{"formula": "MeSH adsorbed on dried amorphous SiO2, with strained, exposed Si and 1.4 free OH per nm²", "case": "coverage 0.69 per nm², intact", "xc": "r2SCAN+rVV10", "remark": "one small patch, and a learned potential made the glass; the surface is metastable, as it has a lower form", "shortest S-Si bond length between adsorbate and surface [Å]": 2.33, "largest change in S-H bond length on adsorption [Å]": 0.002, "largest change in C-H bond length on adsorption [Å]": -0.001, "largest change in S-C bond length on adsorption [Å]": 0.000}
{"formula": "H2S adsorbed on bare β-Si3N4(10-10)", "case": "coverage 0.76 per nm², intact", "xc": "r2SCAN+rVV10", "shortest S-Si bond length between adsorbate and surface [Å]": 2.37, "largest change in S-H bond length on adsorption [Å]": 0.010}